Calculated properties

r2SCAN+rVV10 predicts that monoclinic US₂I₂ in No. 12 has an EFG tensor eigenvalue Vzz for I of -16.0 ×10²¹ V/m², a (Vxx − Vyy)/Vzz at the I site of 0.55, a modulus of the iodine nuclear quadrupole coupling e²Qq/h of 265 MHz and a highest I NQR frequency of 75.6 MHz. r2SCAN+rVV10 shifted to the HSE06 gap predicts that orthorhombic Rb₂NiS₂ in No. 71 has a threshold energy for direct absorption of 1 per micrometer of 3.23 eV, a computed E_onset − Eg of 0.59 eV, a threshold energy for direct absorption of 10 per micrometer of 3.96 eV, an α at 589 nm (direct transitions only) of 0.00 per μm and a η_max of an ideal 0.5 μm thick solar cell (direct transitions only) of 2.0 %. r2SCAN gives Na2CeTeO6 in R-3 a splitting between the lowest and second-lowest conduction bands of 0.05 eV, a hole effective mass mp* of 5.4 m0, a hole density-of-states effective mass of 12 m0, a VB effective density of states at 300 K of 1.1e+21 cm⁻³ and an energy offset between the first and second valence bands of 0.00 eV. r2SCAN gives monoclinic Ca₃TaNb₂N₆ in No. 12 a CIE 1976 lightness of 59, an a* value of -11, a b* coordinate in CIELAB colour space of -9 and a metric chroma C*ab of 14. r2SCAN predicts that NiCu3 in Pmmm has a reflectance (λ = 450 nm) of 60 %, a reflectance (λ = 550 nm) of 64 %, a reflectance (λ = 633 nm) of 65 % and a reflectance (λ = 650 nm) of 65 %. r2SCAN gives orthorhombic Sc₃Pd₂Ga₇ in No. 65 a Drude plasma frequency of 4.25 eV, a √⟨v_F²⟩ of 5.44 ×10⁵ m/s, an interconnect figure of merit ρλ of 16.1 ×10⁻¹⁶ Ω m², a min. plasma freq. of 2.58 eV, a max. plasma freq. of 5.04 eV and a ρ × λ (best axis) of 12.3 ×10⁻¹⁶ Ω m². r2SCAN+rVV10 predicts that monoclinic BaAg₂GeSe₃S in No. 8 has a hole effective mass along b of 0.38 m0, a hole effective mass at 5 degrees from the direction perpendicular to the ab plane of 0.40 m0 and a hole effective mass at 5 degrees from the crystallographic a direction of 0.84 m0. r2SCAN+rVV10 predicts that triclinic C₂₄H₂₂N₄O₆ in No. 2 has an average partial charge on carbon by Bader partitioning of 0.24 e, an average partial charge on hydrogen by Bader partitioning of 0.22 e, an average partial charge on oxygen by Bader partitioning of -1.05 e and an average partial charge on nitrogen by Bader partitioning of -1.04 e.